DFT (r2SCAN) predicts that a neutral Si vacancy in HfTa3Si2 (Fmm2) (36-atom supercell) has a mean outward shift of the defect site's first shell of neighbours of -0.044 Å and a largest shift of a host atom of 0.106 Å.
DFT (r2SCAN) predicts that a neutral Fe vacancy in MnFe2CoNi8 (P4/mmm) (48-atom supercell) has a mean outward shift of the defect site's first shell of neighbours of -0.032 Å and a largest shift of a host atom of 0.045 Å.
DFT (r2SCAN) gives neutral antisite Zn on the Mg sublattice (site 2 of 3) in ordered Mg0.75Zn0.25O (C2/m) (32-atom supercell) a mean outward shift of the defect site's first shell of neighbours of 0.021 Å and a largest shift of a host atom of 0.041 Å.
DFT (r2SCAN) gives a neutral Pt vacancy in Ba2Pt6GaAs (R-3m) (30-atom supercell) a mean outward shift of the defect site's first shell of neighbours of 0.114 Å and a largest shift of a host atom of 0.308 Å.
DFT (PBEsol) gives a neutral Co vacancy (site 2 of 2) in NbCo3Ni3Al (Amm2) (32-atom cell) a mean outward shift of the defect site's first shell of neighbours of -0.021 Å and a largest shift of a host atom of 0.118 Å.
DFT (r2SCAN) predicts that a neutral O vacancy (next to 1 Ru) in Y6RuO12 (R-3) (38-atom supercell) has a mean outward shift of the defect site's first shell of neighbours of 0.205 Å and a largest shift of a host atom of 0.235 Å.
DFT (r2SCAN) gives a neutral Mo vacancy (site 2 of 2) in NbMo5Ir2 (P-4m2) (32-atom supercell) a mean outward shift of the defect site's first shell of neighbours of -0.049 Å and a largest shift of a host atom of 0.154 Å.
DFT (PBEsol) predicts that a neutral Sc vacancy in Sc3In (Pm-3m) (32-atom supercell) has a mean outward shift of the defect site's first shell of neighbours of -0.052 Å and a largest shift of a host atom of 0.117 Å.
DFT (r2SCAN) gives a neutral Ga vacancy (site 4 of 5) in Ga5Al2As6Sb (R3m) (42-atom cell) a mean outward shift of the defect site's first shell of neighbours of -0.181 Å and a largest shift of a host atom of 0.203 Å.
DFT (r2SCAN) predicts that a neutral Mg vacancy (8-fold site) in Sr2Mg6Zn3 (P31m) (33-atom supercell) has a mean outward shift of the defect site's first shell of neighbours of -0.013 Å and a largest shift of a host atom of 0.150 Å.
DFT (r2SCAN) predicts that neutral antisite Sc on the Hf sublattice (next to 4 Ti and 8 Zr) in ScHf2Zr4Ti (P4/mmm) (32-atom supercell) has a mean outward shift of the defect site's first shell of neighbours of 0.030 Å and a largest shift of a host atom of 0.059 Å.
DFT (r2SCAN) predicts that a neutral Fe vacancy in RuFeIr4 (Pmmm) (36-atom supercell) has a mean outward shift of the defect site's first shell of neighbours of -0.027 Å and a largest shift of a host atom of 0.085 Å.